Simulation summary

SnSi4C5 (R3m), +3.6% biaxial strain in the (11-20) plane by PBEsol => volume 12 Å³ per atom
LaYAl2O6 (P4/mmm), under 5 GPa by MACE-MPA-0+D3(BJ) (machine-learned potential) => volume 10 Å³ per atom
Fe2MnNi2 (R-3m) by MACE-MPA-0 (machine-learned potential) => volume 11 Å³ per atom
sodium bismuth disulfide (NaBiS2) (P4/mmm) by MACE-MPA-0 (machine-learned potential) => volume 23 Å³ per atom